GaAs (gallium(III) arsenide) [F-43m], Ga-site Si at the As core of the vacancy-type Frank partial dislocation, partial with b = 1/3⟨111⟩ bounding a (111) stacking fault, ξ ∥ ⟨110⟩, lowest-energy core of those found, 1 defect per 16.0 Å of line length by HSE06 on r2SCAN geometries (remark: the same calculation in r2SCAN missed its lab check in Si; includes the potential of a charged line, which depends on the cell) → binding energy to the dislocation (positive if they attract, Fermi level 0.26 eV above the valence band) 0.43 eV, binding energy to the dislocation (positive if they attract, Fermi level 1.22 eV above the valence band) 1.03 eV
InP [F-43m], Sb on P's site at the In core of the 90° Shockley partial, Burgers vector 1/6⟨112⟩, line along ⟨110⟩, glide plane (111), core structure: glide set, with the double-period reconstruction, one defect per 16.7 Å of line by dielectric-dependent r2SCAN hybrid on r2SCAN geometries (remark: the same calculation in r2SCAN missed its lab check in Si; the core shifts or is rebuilt, so it depends on the defects' spacing; includes the potential of a charged line, which depends on the cell) → binding energy to the dislocation (positive if they attract, Fermi level 64% of the way up the gap, charge +2 at the core and 0 in the bulk) 0.44 eV
SiC [P63mc], interstitial B at the threading edge (a-type) dislocation, 4H polytype, Burgers vector 1/3⟨11-20⟩, line along [0001], glide plane (1-100), lowest core structure found, one defect per 10.1 Å of line by r2SCAN (remark: this method missed its lab check in Si; may not be converged with the cell's size; a better reconstructed core would probably bind less) → binding energy to the dislocation (positive if they attract, Fermi level at mid-gap, charge 0 at the core and +1 in the bulk) 8.89 eV, binding energy to the dislocation (positive if they attract, charge +1) 8.53 eV, binding energy to the dislocation (positive if they attract, charge 0) 10.08 eV, binding energy to the dislocation (positive if they attract, charge -1) 10.57 eV
Si (silicon) [Fd-3m], vanadium on the silicon site at the undissociated 60° dislocation, Burgers vector 1/2⟨110⟩, line along ⟨110⟩, glide plane (111), core structure: glide set, with a 5/7 ring and its core atoms paired along the line, one defect per 15.4 Å of line by r2SCAN (remark: this method missed its lab check) → binding energy to the dislocation (positive if they attract, charge 0) 1.53 eV